r2SCAN gives YNiSn3 (Pbcm) a Sn 5p orbital occupancy per atom of 2.7 and a band center ε_5p − E$_F$ of occupied Sn states of -2.77 eV.
r2SCAN+rVV10 gives monoclinic Ca$_4$PBr$_5$ (C2/m) a P 3p orbital occupancy per atom of 5.1, an occupied P 3p band center relative to the valence band maximum of -0.74 eV, a Br 4p orbital occupancy per atom of 5.7 and an occupied Br 4p band center relative to the valence band maximum of -3.45 eV.
r2SCAN gives tetragonal In$_6$Ca (P4/nbm) an In 5s orbital occupancy per atom of 1.2, a band center ε_5s − E$_F$ of occupied In states of -5.34 eV, an In 5p orbital occupancy per atom of 2.1 and a band center ε_5p − E$_F$ of occupied In states of -3.01 eV.
r2SCAN+rVV10 predicts that orthorhombic SiOF$_2$ (Pbcm) has a Si 3p orbital occupancy per atom of 0.8, an occupied Si 3p band center relative to the valence band maximum of -4.24 eV, an O 2p orbital occupancy per atom of 5.2, an occupied O 2p band center relative to the valence band maximum of -2.37 eV, a F 2p orbital occupancy per atom of 5.6 and an occupied F 2p band center relative to the valence band maximum of -3.04 eV.
r2SCAN gives tetragonal Cu$_3$BSe$_4$ (I$\bar{4}$2m) a Cu 3d orbital occupancy per atom of 9.6, a band center ε_3d − E$_F$ of occupied Cu states of -2.53 eV, a B 2p orbital occupancy per atom of 2.3, a Se 4p orbital occupancy per atom of 4.5 and a band center ε_4p − E$_F$ of occupied Se states of -3.70 eV.
r2SCAN+U gives alpha-FeLiPO$_4$ a Fe 3d orbital occupancy per atom of 6.2, an occupied Fe 3d band center relative to the valence band maximum of -3.21 eV, a P 3p orbital occupancy per atom of 1.1, an occupied P 3p band center relative to the valence band maximum of -6.48 eV, an O 2p orbital occupancy per atom of 5.1 and an occupied O 2p band center relative to the valence band maximum of -4.25 eV.
r2SCAN+rVV10 predicts that monoclinic GaY$_4$I$_5$ (C2/m) has an Y 4d orbital occupancy per atom of 2.1, a band center ε_4d − E$_F$ of occupied Y states of -2.86 eV, a Ga 4s orbital occupancy per atom of 1.2, a band center ε_4s − E$_F$ of occupied Ga states of -6.28 eV, a Ga 4p orbital occupancy per atom of 2.7 and a band center ε_4p − E$_F$ of occupied Ga states of -1.49 eV.
r2SCAN gives hexagonal In$_3$Ag$_2$NiY$_3$ (P$\bar{6}$2m) an Y 4d orbital occupancy per atom of 2.1, a band center ε_4d − E$_F$ of occupied Y states of -2.03 eV, a Ni 3d orbital occupancy per atom of 8.9, a band center ε_3d − E$_F$ of occupied Ni states of -1.54 eV, an Ag 4d orbital occupancy per atom of 9.7 and a band center ε_4d − E$_F$ of occupied Ag states of -5.41 eV.
r2SCAN predicts that tetragonal Pd$_4$MgLa$_2$P$_3$ (P$\bar{4}$m2) has a P 3p orbital occupancy per atom of 3.8 and a band center ε_3p − E$_F$ of occupied P states of -3.77 eV.
r2SCAN predicts that monoclinic PuNpLi$_2$S$_4$ (P2/m) has a Np 6d orbital occupancy per atom of 2.0, a Np 5f orbital occupancy per atom of 4.2, an occupied Np 5f band center relative to the valence band maximum of -0.85 eV, a Pu 6d orbital occupancy per atom of 2.1, a Pu 5f orbital occupancy per atom of 5.3 and an occupied Pu 5f band center relative to the valence band maximum of -1.14 eV.
r2SCAN+U predicts that monoclinic Sn$_3$Mn$_2$O$_8$ (C2/m) has an O 2p orbital occupancy per atom of 5.1 and an occupied O 2p band center relative to the valence band maximum of -3.69 eV.
r2SCAN gives rhombohedral CuFe$_8$Zr$_3$ (R3m) a Zr 4d orbital occupancy per atom of 3.2, a band center ε_4d − E$_F$ of occupied Zr states of -2.37 eV, a Fe 3d orbital occupancy per atom of 6.8, a band center ε_3d − E$_F$ of occupied Fe states of -2.43 eV, a Cu 3d orbital occupancy per atom of 9.7 and a band center ε_3d − E$_F$ of occupied Cu states of -2.90 eV.
r2SCAN+rVV10 gives monoclinic C$_{15}$H$_6$F$_4$Hg$_2$N$_2$O (P2$_1$) a Hg 5d orbital occupancy per atom of 9.8, an occupied Hg 5d band center relative to the valence band maximum of -5.75 eV, a C 2p orbital occupancy per atom of 2.7, an occupied C 2p band center relative to the valence band maximum of -4.48 eV, an O 2p orbital occupancy per atom of 4.6 and an occupied O 2p band center relative to the valence band maximum of -3.23 eV.
r2SCAN gives RhPd2PtSn2 (Pmc21) a Sn 5s orbital occupancy per atom of 1.3, a band center ε_5s − E$_F$ of occupied Sn states of -8.45 eV, a Sn 5p orbital occupancy per atom of 2.6 and a band center ε_5p − E$_F$ of occupied Sn states of -4.30 eV.
r2SCAN+rVV10 predicts that monoclinic Tm$_2$HoK$_3$S$_6$ (C2/m) has a K 3p orbital occupancy per atom of 6.0, an occupied K 3p band center relative to the valence band maximum of -12.81 eV, a Ho 5d orbital occupancy per atom of 1.8, a Tm 5d orbital occupancy per atom of 1.8, a S 3p orbital occupancy per atom of 4.9 and an occupied S 3p band center relative to the valence band maximum of -1.55 eV.
r2SCAN predicts that tetragonal IrNiFe$_2$ (I4/mmm) has a Fe 3d orbital occupancy per atom of 6.5, a band center ε_3d − E$_F$ of occupied Fe states of -3.60 eV, a Ni 3d orbital occupancy per atom of 8.8, a band center ε_3d − E$_F$ of occupied Ni states of -2.08 eV, an Ir 5d orbital occupancy per atom of 8.1 and a band center ε_5d − E$_F$ of occupied Ir states of -3.58 eV.
r2SCAN+U gives tetragonal Mg$_2$CuF$_6$ (P4$_2$/mnm) a Cu 3d orbital occupancy per atom of 9.1, an occupied Cu 3d band center relative to the valence band maximum of -2.96 eV, a F 2p orbital occupancy per atom of 5.8 and an occupied F 2p band center relative to the valence band maximum of -3.02 eV.
r2SCAN gives rhombohedral Au$_2$Rh$_7$La$_3$ (R$\bar{3}$m) a La 5d orbital occupancy per atom of 2.1, a band center ε_5d − E$_F$ of occupied La states of -2.61 eV, a La 4f orbital occupancy per atom of 0.2, a band center ε_4f − E$_F$ of occupied La states of -1.79 eV, a Rh 4d orbital occupancy per atom of 8.3 and a band center ε_4d − E$_F$ of occupied Rh states of -2.17 eV.
r2SCAN+rVV10 predicts that C14H15ClO2 (P21) has a Cl 3p orbital occupancy per atom of 5.1 and an occupied Cl 3p band center relative to the valence band maximum of -2.92 eV.
r2SCAN predicts that CaRh6Sn6 (Immm) has a Rh 4d orbital occupancy per atom of 8.4, a band center ε_4d − E$_F$ of occupied Rh states of -2.53 eV, a Sn 5s orbital occupancy per atom of 1.4, a band center ε_5s − E$_F$ of occupied Sn states of -7.86 eV, a Sn 5p orbital occupancy per atom of 2.6 and a band center ε_5p − E$_F$ of occupied Sn states of -3.56 eV.
r2SCAN gives tetragonal SnZn$_2$Pd$_4$Hf (P4/mmm) a Hf 5d orbital occupancy per atom of 2.9, a band center ε_5d − E$_F$ of occupied Hf states of -3.22 eV, a Pd 4d orbital occupancy per atom of 9.4, a band center ε_4d − E$_F$ of occupied Pd states of -3.77 eV, a Zn 3d orbital occupancy per atom of 10 and a band center ε_3d − E$_F$ of occupied Zn states of -7.61 eV.
r2SCAN gives Ba4RhTi3O12 (P3m1) a Ba 5p orbital occupancy per atom of 5.9, a band center ε_5p − E$_F$ of occupied Ba states of -11.27 eV, a Rh 4d orbital occupancy per atom of 7.0, a band center ε_4d − E$_F$ of occupied Rh states of -3.47 eV, a Ti 3d orbital occupancy per atom of 2.0 and a band center ε_3d − E$_F$ of occupied Ti states of -3.89 eV.
r2SCAN predicts that tetragonal Ga$_3$Rh$_4$Fe (P4/mmm) has a Fe 3d orbital occupancy per atom of 6.4, a band center ε_3d − E$_F$ of occupied Fe states of -4.08 eV, a Rh 4d orbital occupancy per atom of 8.4, a band center ε_4d − E$_F$ of occupied Rh states of -3.20 eV, a Ga 4s orbital occupancy per atom of 1.0 and a band center ε_4s − E$_F$ of occupied Ga states of -8.14 eV.
r2SCAN predicts that La2Rh4GeAs3 (P-4m2) has a Ge 4s orbital occupancy per atom of 1.4, a band center ε_4s − E$_F$ of occupied Ge states of -9.12 eV, a Ge 4p orbital occupancy per atom of 2.6, a band center ε_4p − E$_F$ of occupied Ge states of -3.46 eV, an As 4s orbital occupancy per atom of 1.5 and a band center ε_4s − E$_F$ of occupied As states of -11.94 eV.
r2SCAN predicts that tetragonal ZnCu$_7$Ca$_2$ (P$\bar{4}$m2) has a Cu 3d orbital occupancy per atom of 9.8, a band center ε_3d − E$_F$ of occupied Cu states of -3.07 eV, a Zn 3d orbital occupancy per atom of 10 and a band center ε_3d − E$_F$ of occupied Zn states of -7.53 eV.
r2SCAN gives monoclinic PtCs$_2$H$_4$F$_{10}$ (P2$_1$/c) a F 2p orbital occupancy per atom of 5.6 and an occupied F 2p band center relative to the valence band maximum of -3.31 eV.
r2SCAN predicts that cubic Zn$_2$V$_3$C (P4$_1$32) has a V 3d orbital occupancy per atom of 4.0, a band center ε_3d − E$_F$ of occupied V states of -1.71 eV, a Zn 3d orbital occupancy per atom of 9.9, a band center ε_3d − E$_F$ of occupied Zn states of -7.25 eV, a C 2p orbital occupancy per atom of 3.4 and a band center ε_2p − E$_F$ of occupied C states of -3.81 eV.
r2SCAN+rVV10 gives Sc2Te3 (Immm) a Sc 3d orbital occupancy per atom of 1.7, an occupied Sc 3d band center relative to the valence band maximum of -2.65 eV, a Te 5s orbital occupancy per atom of 1.8, an occupied Te 5s band center relative to the valence band maximum of -11.08 eV, a Te 5p orbital occupancy per atom of 4.6 and an occupied Te 5p band center relative to the valence band maximum of -2.66 eV.
r2SCAN+rVV10 predicts that triclinic C$_{10}$H$_{16}$N$_4$O$_9$Pb (P$\bar{1}$) has a Pb 6p orbital occupancy per atom of 0.9, an occupied Pb 6p band center relative to the valence band maximum of -3.33 eV, a C 2p orbital occupancy per atom of 2.4, an occupied C 2p band center relative to the valence band maximum of -5.54 eV, an O 2p orbital occupancy per atom of 4.9 and an occupied O 2p band center relative to the valence band maximum of -3.68 eV.
r2SCAN gives monoclinic PdNi$_3$TiZrHfAs$_4$ (Pm) an As 4p orbital occupancy per atom of 3.8 and a band center ε_4p − E$_F$ of occupied As states of -4.46 eV.
r2SCAN predicts that cubic InFe$_4$Ta (F$\bar{4}$3m) has a Ta 5d orbital occupancy per atom of 4.1, a band center ε_5d − E$_F$ of occupied Ta states of -2.63 eV, a Fe 3d orbital occupancy per atom of 6.8, a band center ε_3d − E$_F$ of occupied Fe states of -2.52 eV, an In 5s orbital occupancy per atom of 1.2 and a band center ε_5s − E$_F$ of occupied In states of -7.13 eV.
r2SCAN gives tetragonal In$_3$Pt$_4$La$_2$Ge (P$\bar{4}$m2) an In 5s orbital occupancy per atom of 1.2, a band center ε_5s − E$_F$ of occupied In states of -6.13 eV, an In 5p orbital occupancy per atom of 2.1, a band center ε_5p − E$_F$ of occupied In states of -3.08 eV, a Ge 4s orbital occupancy per atom of 1.4 and a band center ε_4s − E$_F$ of occupied Ge states of -8.75 eV.